Calculated properties

Calculations on an O atom (bonded to 1 Ga and 2 Zn; 3.56 Å from the defect) at interstitial H (charge +1; as a hydroxyl; nearest metals Zn at 2.3 Å, Zn at 2.5 Å, Ga at 2.6 Å, Zn at 2.8 Å and Zn at 2.9 Å) in gallium zinc oxide (amorphous, 1 Ga per 2 Zn) with DFT (r2SCAN) (remark: not checked against measurements; a learned potential made the glass; without the cell's charged background, about 0.2 eV higher per unit of positive charge; with the core hole its sign may differ) yield an initial-state O 1s binding-energy shift (relative to its element's mean in the defect-free film) of -0.60 eV and an initial-state O 1s binding-energy shift (relative to the same atom without the defect) of 0.01 eV.
With r²SCAN with semicore states, we obtain for a Ga atom (bonded to 4 O at 1.83 to 1.87 Å) (the highest in coupling of 3 such) in gallium zinc oxide (amorphous, 5 Ga per 1 Zn) (quenched structure 7, no defects) (remark: such values missed their lab check; a learned potential made the glass) a quadrupole coupling C_Q of ⁷¹Ga of 7.3 MHz.
With LAK with a full core hole on r²SCAN geometries, we obtain for an O atom (neighbours Ga at 1.92 Å (which has 5 O), Ga at 1.98 Å (5 O), Zn at 2.04 Å (4 O), In at 2.29 Å (6 O)) in amorphous multicomponent oxide with In, Ga and Zn cations in a mole ratio of 2:1:1 (defect-free, melt-quenched sample 8, broadened by 1 eV, energy scale aligned to the experimental peak of ZnO) (remark: such values missed their lab check; a learned potential made the glass) an onset of the O K-edge absorption (where the cross-section reaches 0.25 Mb) of 532.24 eV, a centroid of the O K-edge absorption (over 528 to 548 eV) of 538.88 eV, a peak energy of the O K-edge absorption (1st of 3 peaks) of 533.9 eV, a peak energy of the O K-edge absorption (2nd of 3 peaks) of 539.7 eV and a peak energy of the O K-edge absorption (3rd of 3 peaks) of 542.7 eV.
Calculations on an As_O center in α-Al2O3 (net magnetization 0 μB (q = +3), 1 μB (q = +2), metastable geometry for q = +3) with DD-r²SCAN (remark: it has rearranged away from the named sites; one charge is never the lowest (negative U); such values missed their lab check) yield a relaxation energy (charge +3, from the geometry of charge +2) of 2.17 eV, a Huang Rhys factor (charge +3, from the geometry of charge +2) of 45, an effective phonon energy (charge +3, along the +3/+2 configuration coordinate) of 43 meV, a relaxation energy (charge +2, from the geometry of charge +3) of 2.47 eV, a Huang Rhys factor (charge +2, from the geometry of charge +3) of 66 and an effective phonon energy (charge +2, along the +3/+2 configuration coordinate) of 34 meV.
Calculations on the gas-phase protolysis Ta(CH3O)3(OH)2 + H2O → Ta(CH3O)2(OH)3 + CH3OH with r²SCAN-D4//ωB97X-D3(BJ) (remark: the same calculation in ωB97M-V missed its lab check on activation energies; the saddle lies below the separated products) yield an activation enthalpy at 298 K (from separated reactants, singlet path) of -23.1 kJ/mol.
With r²SCAN-D4/SMD//B3LYP-D4 with 12 explicit outer waters, we obtain for the aqueous half-reaction [Cu(NO3)3(H2O)3]⁻ + e⁻ ⇌ [Cu(NO3)3(H2O)]²⁻ + 2 H2O (ligand, in any protonation state: nitrate) (remark: the method's mean absolute error on like measurements is 0.30 V) a standard reduction potential vs SHE of -0.06 V.
Calculations on the reaction of WCl4I2 with HI to form WCl3I3 and HCl in the gas phase with r²SCAN-D4 on a saddle from the learned potential OrbMol-v2 (remark: not checked against measurements; DFT didn't confirm this saddle) yield a transition-state electronic energy relative to the separated reactants (singlet path) of 105.1 kJ/mol.
With DFT (PBEsol), we obtain for the band of the Si-O stretch of O bonded to Hf and Si (one mode per cell) at the reacting site before the step O-H* + O-HfCl3* → (O)2HfCl2* + HCl (earlier: HfCl4 binds at O-H and loses Cl as HCl) on amorphous SiO2 with 4.1 OH per nm² (1.5 nm² cell) (remark: not checked against measurements; one small patch, and a learned potential made the glass) an infrared intensity (per cell, field normal to the surface) of 300 km/mol.